## NiVO4 (space group C2/m), (001) surface, 18.0 Å film
HSE06 results
remark: doubtful
E_vac − E_CBM: 6.8 eV

## HgPtCl₆ (mercury platinum chloride) (space group C2/m), sheet, 2-layer stack
SCAN+rVV10 results
cleavage energy: 0.2 J m⁻²